| crystal | symmetry | system | functional | remark | result |
|---|---|---|---|---|---|
| W5Si3 | I4/mcm | off-center N on W's site, the 4b W site | PBEsol + defect scattering theory | not checked against measurements; spin-orbit coupling would change it | orientationally averaged specific residual resistivity (dilute limit) 56.8 μΩ cm per at.% |
| CCN* ⟶ C2* + N* at the Si-terminated (011) facet of PtSi (lattice constants b < a < c) | - | - | rev-vdW-DF2 | the surface itself rearranges | length of the breaking C-N bond in the transition state 2.16 Å; transition-state imaginary-mode wavenumber with immobile slab atoms, sign dropped 296 cm^-1; net Bader charge on the adsorbate in the activated complex -2.56 e; ZPVE correction to the forward barrier height -0.10 eV |
| underdense amorphous InGaZnO₄ of density 5.53 g/cm³ | - | Ga atom (bonded to 4 O; 3.21 Å from the defect) at an O vacancy (charge +2; the missing O was bonded to 2 In and 1 Ga; nearest metals In at 2.1 Å, In at 2.5 Å, Ga at 2.6 Å, Ga at 3.2 Å and Zn at 3.6 Å) | HSE06 on r2SCAN geometries | such values missed their lab check; a learned potential made the glass; includes a lasting rearrangement of the glass | quadrupole interaction constant C_Q of the ⁷¹Ga nucleus 22.2 MHz |
| diamond cubic Si | Fd-3m | interstitial C next to interstitial N, charge 0, Cs symmetry | PBEsol at r2SCAN's lattice | - | ⟨d(N–Si)⟩ (defect N, 3 neighbors, 64-site cell, 1 k-point) 1.751 Å; ⟨d(C–Si)⟩ (defect C, 3 neighbors, 64-site cell, 1 k-point) 1.811 Å |
| Re substituting for Mo at the Σ9 (114)[1-10] symmetric tilt grain boundary in bcc Mo | - | 1 Re atom per 0.21 nm² of GB, loaded normal to the GB at 0 K, lateral dimensions fixed, 36-site bicrystal, minimum width 4.5 Å, GB spacing 14 Å, strain relative to the clean bicrystal length, tension positive | DFT (r2SCAN) | - | axial stress at an applied strain of 0% 1.2 GPa; axial stress at an applied strain of 3% 11.4 GPa; axial stress at an applied strain of 6% 19.8 GPa; axial stress at an applied strain of 9% 26.2 GPa; axial stress at an applied strain of 12% 30.6 GPa; axial stress at an applied strain of 13.5% 31.9 GPa |
| gas-phase dissociative electron attachment e⁻ + Cu(thd) → Cu⁻ + thd | - | thd: 2,2,6,6-tetramethyl-3,5-heptanedionato | B2GP-PLYP-D3(BJ)//ωB97X-D3(BJ) | not checked against measurements | 0 K thermochemical threshold energy 2.52 eV |
| Si-O bond-breaking step in wet etching of low-k SiCOH (modeled by the Si(CH₃)₂F-OSiH₃ cluster) by aqueous HF₂⁻ | - | 1 M etchant, 3 more waters treated explicitly, associative channel | ωB97M-V/SMD//B3LYP-D4 | this method missed its lab check | reactant-complex free energy at 25 °C, referenced to the free reactants 33.1 kJ mol⁻¹; activation free energy from the separated reactants to the first transition state (Si–F bond formation) at 25 °C 50.8 kJ mol⁻¹; free energy ΔG of the reaction intermediate referenced to infinitely separated reactants (adduct, 25 °C) 44.8 kJ mol⁻¹; ΔG(TS2, Si–O cleavage + H transfer) vs. separated reactants at 25 °C 59.3 kJ mol⁻¹; Gibbs free energy of the product complex relative to the separated reactants at 25 °C 32.0 kJ mol⁻¹ |
| Al(N(CH₃)₂)3Cl(ads) on aluminum/iridium-terminated IrAl(110) | - | - | rev-vdW-DF2 | - | nearest-neighbour distance from adsorbate Al to surface Al 3.08 Å; closest N(ads)–Al(surf) contact 2.06 Å; closest N(ads)–Ir(surf) contact 2.32 Å; maximum Al-N bond length within the adsorbate 1.94 Å; internal C-N bond length of the adsorbate 1.49 Å; internal Al-Cl bond length of the adsorbate 2.17 Å |
| amorphous In-Ga-Zn-O (In:Ga:Zn = 1:2:1) | - | In atom (with a share of the trapped electrons; neighbours O at 2.12, 2.14, 2.22, 2.31 and 2.52 Å; nearest metal Ga at 2.60 Å; 4.31 Å from the defect) at interstitial H (charge -1; as a hydroxyl; nearest metals Ga at 2.4 Å, In at 2.5 Å, Ga at 2.8 Å, Ga at 2.9 Å and In at 3.0 Å) | HSE06 ΔSCF on r2SCAN geometries | not checked against measurements; a learned potential made the glass; it may ionize in a larger cell; metals trap two of the electrons, and in HSE06 such forms are almost never as stable as charge +1; includes a lasting rearrangement of the glass; without the cell's charged background, about 0.2 eV higher per unit of positive charge | In 3d binding energy relative to the average for indium in the defect-free film -1.03 eV |
| wurtzite GaN | P63mc | Ga on N's site, charge +2, spin 1, about C3v symmetry, nucleus: Ga with 4 N at 1.92 to 1.95 Å, 5.01 Å from the atom with the most spin, mean of 6 alike | hybrid DFT (HSE06) | - | e²qQ/h for ⁶⁹Ga -9.50 MHz; electric field gradient asymmetry parameter 0.54; Voronoi spin population of the atom 0.007 electrons; N_s↑ − N_s↓ in the atom's PAW sphere 0.002 electrons; p-projected spin magnetization within the atom's PAW sphere 0.004 electrons; d-orbital spin population in the atom's PAW sphere 0.003 electrons |
| third activated complex formed as water breaks the Si–N bond of SiF₃-NHSiH₃ (a cluster mimicking silicon nitride) with the help of H₃PO₄ in an aqueous medium | - | 3 further explicit waters, etchant at 1 mol/L, associative path; at this point: Si-O forms | ωB97M-V/SMD//B3LYP-D4 | - | Si-N WBO (bond to leaving group) 0.48; intrinsic atomic orbital (IAO) charge on the Si center 1.99 e; charge of the departing N atom in the intrinsic atomic orbital basis -0.94 e; Wiberg bond index (WBI) for the incipient Si–O bond 0.07 |
| ZrO₂:Gd,Nb (3.12 and 3.12 cat%, respectively) in the monoclinic P21/c phase | - | zero stress, one Zr₃₀GdNbO₆₄ special quasirandom structure (SQS) | DFT-PBEsol | - | mean strain-clamped static permittivity, electronic plus ionic 21.1; smallest principal component of the clamped static dielectric tensor 17.1; middle principal static relative permittivity at fixed strain 22.1; largest principal static dielectric constant at fixed strain 24.2 |
| pristine TiN(100) | - | intact adsorbed WF6, surface concentration Γ = 0.86 nm⁻² | r2SCAN on r2SCAN+rVV10 geometries | - | Φ_(surface+adsorbate) 4.81 eV |
| wurtzite zinc monoxide | - | Zn monovacancy, charge -1, spin 1/2, about Cs symmetry, nucleus: Zn with 4 O at 1.96 to 1.99 Å, 3.55 Å from the atom with the most spin, mean of 2 alike | hybrid DFT (HSE06) | the isotropic part lacks core polarization | ⁶⁷Zn isotropic hyperfine interaction A_iso -1.01 MHz; axial hyperfine parameter b(⁶⁷Zn) (where A∥ = a + 2b) 0.08 MHz |
| pseudomorphic Ni/V(100) | - | θ = 1 ML | r2SCAN+rVV10 | the slab's magnetism may be an artefact | electron work function 4.72 eV; minimum first-layer–substrate V distance 2.44 Å; Bader partial charge per atom in the first layer -0.68 e; magnitude of the Hirshfeld spin population N↑ − N↓ per atom in the top layer 0.09 Bohr magnetons; top-layer d-band centroid relative to the Fermi energy -1.72 eV |
| isolated O⁰–S⁰ atom pair | - | lowest state found, referenced to the free atoms | scalar-relativistic MP2 | not checked against measurements | pair interaction energy at an interatomic distance of 0.35 Å 864.4 eV; pair interaction energy at an interatomic distance of 0.4 Å 615.1 eV; pair interaction energy at an interatomic distance of 0.45 Å 453.2 eV; pair interaction energy at an interatomic distance of 0.5 Å 344.8 eV; pair interaction energy at an interatomic distance of 0.6 Å 213.5 eV; pair interaction energy at an interatomic distance of 0.7 Å 123.4 eV |